Computed values

B2H6 adsorbate on a bare β-Ga2O3(010) slab, not dissociated, surface concentration 0.73E14 cm-2 / r²SCAN+rVV10 (remark: the surface is metastable, as it has a lower form; at best metastable, as a reacted form is lower in r2SCAN+rVV10) / deformation energy of the surface: 0.11 eV / deformation energy of the adsorbate: 0.06 eV / interaction energy of the deformed adsorbate and surface: -0.93 eV / dispersion component of the adsorption energy from the nonlocal correlation functional: -0.23 eV
CH2CCHC* → CHCCHC* + H* on Ir(111) / harmonic transition-state theory on RPBE//rev-vdW-DF2 / log₁₀ of the forward rate constant kf (s⁻¹) at 200 °C: 3.3 / log₁₀ of the forward rate constant kf (s⁻¹) at 300 °C: 5.1 / log₁₀ of the forward rate constant kf (s⁻¹) at 400 °C: 6.3 / log₁₀(k_−1/s⁻¹), reverse step, per site with θ = 1 for each reacting adsorbate, T = 300 °C: 5.9
the gas-phase reaction Zr(OMe)3(OtBu) → Zr(OH)(OMe)3 + Me2C=CH2 / PBE0-D3(BJ) (remark: not checked against measurements) / enthalpy of activation at 298 K (one step): 246.4 kJ mol⁻¹ / ΔS‡ (298 K, 1 bar), one step: 4 J/(mol K)
gas-phase reaction MoO2Br2 + Si(OCH3)(OSiH3)3 → MoO2(OSi(OSiH3)3)Br + CH3Br, second reactant: a molecular model of a methoxy group; surface modeled: silica / r²SCAN-D4//ωB97X-D3(BJ) (remark: not checked against measurements) / activation enthalpy at 298 K relative to the separated reactants on the singlet surface: 173.8 kJ mol⁻¹
bare α-Al2O3(0001), ordered monolayer of the sulfonic acid C10H5F17O3S (R-SO3H → RSO3* + H*, R = 1H,1H,2H,2H-perfluorodecyl, H* on a surface anion), 2.04 molecules per nm², 2 per cell / r²SCAN+rVV10 on rev-vdW-DF2 geometries (remark: not checked against measurements; a surface atom has sunk, which raises the work function, and another form may be as low) / SAM formation energy per molecule vs the unfunctionalized surface and gas-phase precursor (negative if exothermic): -3.96 eV
reaction HF* → F* + H* on Al-terminated θ-CuAl2(001) precovered with 10.9 F per nm², A = 1.46 nm² / optB88-vdW//rev-vdW-DF2 (remark: the same calculation in rev-vdW-DF2 missed its lab check on clean surfaces' barriers; the layer has a lower arrangement that the search missed; the barrier may be too high, as the path starts above the reactants' lowest state; the surface itself rearranges; counts from the reactant's rearranged layer; the top may be too high, as its layer is in a higher form than the reactant's; the search may have missed a lower arrangement of the layer; may include a further rebuilding of the surface; the saddle is mainly another motion than the bond's breaking; the clean surface's value is doubtful) / ΔETS relative to the clean surface (gas-phase reference for both): 0.20 eV
gaseous SnF4(C2H4) / PBE0-D3(BJ) / interatomic distance between the central tin atom and the fluorine atom of the ligand: 1.896 Å / min. d(Sn-C) (central atom–ligand): 2.848 Å / longest Sn-C bond length, centre to ligand: 2.852 Å / q_IAO of the central Sn: 2.17 e / net Bader charge on the Sn center: 2.68 e
gaseous ZnEtPh, name: ethyl(phenyl)zinc / binary-encounter-Bethe (BEB) theory on Hartree-Fock orbitals with an ωB97M-V threshold (remark: not checked against measurements) / total electron impact ionisation cross-section at 10 eV: 0.481 Å² / total electron impact ionisation cross-section at 12 eV: 1.58 Å² / total electron impact ionisation cross-section at 15 eV: 3.72 Å² / total electron impact ionisation cross-section at 20 eV: 8.09 Å² / total electron impact ionisation cross-section at 30 eV: 14.5 Å² / total electron impact ionisation cross-section at 50 eV: 19.9 Å²
SiI3OC(CH3)(CHC(CH3)(O)) adsorbed on Si-terminated MnP-type RhSi(011) (axes b < a < c) / optB88-vdW//rev-vdW-DF2 (remark: the same calculation in rev-vdW-DF2 missed its lab check on binding energies; a lower, chelated state may have been missed) / harmonic-oscillator adsorption free energy at 10 Pa, 200 °C: -1.08 eV / harmonic-oscillator adsorption free energy at 10 Pa, 300 °C: -0.75 eV / harmonic-oscillator adsorption free energy at 10 Pa, 400 °C: -0.43 eV
clean Si(001)-2×1 at an in-plane strain of −3.0%, reaction Ge2H6(g) → GeH3* + GeH3* (dissociative adsorption; the two halves go to facing atoms of two dimer rows) at whichever two nearby dimer atoms give the lowest path (bare Si and bare Si), surface supercell of 2.22 nm² / RPBE//r²SCAN+rVV10 (remark: r2SCAN+rVV10 missed its lab check on barriers; a state with two lone dangling bonds may have a lower, spin-polarized form) / activation barrier relative to the adsorbed state: 0.85 eV / ETS − E(separated reactants): 0.89 eV / backward reaction barrier: 1.86 eV / effective energy barrier (largest climb from any state to any later state on the path): 0.89 eV
polar orthorhombic (Pca21) HfO2 with Sn on 3.12% of the cation sites and uncompensated vacancies on 3.12% of the O sites, stress-free, one quasi-random Hf31SnO62 cell, uniform polarization reversal with oxygen crossing the cation planes, through Pbcm / HSE06 on r²SCAN+rVV10 geometries / theoretical band gap (at the transition state): 2.4 eV
Mn substituting for Al at the Σ5 (310)[001] symmetric tilt grain boundary in L12 Al3Sc, 1.89 solute atoms per nm² / DFT-LDA / m_Mn, magnetic moment of the Mn solute: 1.90 μB
monoclinic HfO2, Ir_Hf, spin-polarized, total moment 1 μB at charge state -4 and 0 μB at charge state -5, not the lowest-energy structure but a metastable one at charge state -4 / HSE06 hybrid DFT (remark: it has rearranged away from the named sites; one charge is never the lowest (negative U); such barriers missed their lab check, and real ones can be far lower) / classical electron trapping barrier from configuration-coordinate potential energy curves, defect charge -4 before capture: 0.00 eV / Marcus electron-capture barrier, q = -4: 0.00 eV
gaseous PtO(OH)2, name: dihydroxooxoplatinum / binary-encounter-Bethe (BEB) theory on Hartree-Fock orbitals with an ωB97M-V threshold (remark: not checked against measurements; Hartree-Fock's electronic state may differ from DFT's) / total electron impact ionisation cross-section at 70 eV: 9.24 Å² / total electron impact ionisation cross-section at 100 eV: 9.53 Å² / total electron impact ionisation cross-section at 200 eV: 8.29 Å² / total electron impact ionisation cross-section at 500 eV: 5.25 Å² / total electron impact ionisation cross-section at 1000 eV: 3.28 Å²
the aqueous cleavage of the Y-O bond of YCl2(H2O)-OY(OH)2(H2O) (a cluster model of Y2O3) by HF with H3O⁺, 3 further explicit waters, etchant at 1 mol/L, its parts already together, a path on which the metal first binds the new group / ωB97M-V/SMD//B3LYP-D4 (remark: this method missed its lab check; includes the metal's uptake of water; the metal may hold too few waters; forms with a further bridge, which can be much lower, were left out) / electronic energy of the entrance-channel complex relative to the separated-reactant asymptote: -296.5 kJ mol⁻¹ / electronic energy of TS1 (Y–F bond formation) relative to the isolated reactants: -277.2 kJ mol⁻¹ / reaction intermediate electronic energy (bond not yet cleaved, incoming non-water group coordinated to the metal, zero at infinitely separated reactants): -308.3 kJ mol⁻¹ / electronic energy change from the isolated reactants to transition state 2 (Y-O bond dissociation): -253.3 kJ mol⁻¹ / relative electronic energy of the product complex (separated reactants set to zero): -256.5 kJ mol⁻¹
diamond-cubic Ge, (N_Ge–S_Ge) defect complex, at the measured lattice, charge +1, atom: S with 3 Ge at 2.40 Å, part of the defect / r2SCAN meta-GGA / ground-state partial charge on sulfur from Bader analysis: -0.74 e